First-principles data

Sn₂Ir(311) surface in Fm3̄m, #225, 3.8 Å thick
functional: PBEsol
E_surf: 1.19 J m-2

ZrYAs(100) surface in P4/nmm, #129, 8.1 Å thick
functional: HSE06
remark: doubtful: it includes the strain energy of another functional's geometry
E_surf: 1.47 J m-2